Q: What does LDA give for Hf2Pd3Ag (space group P4mm)?
A: The heat of formation is -0.70 eV per atom.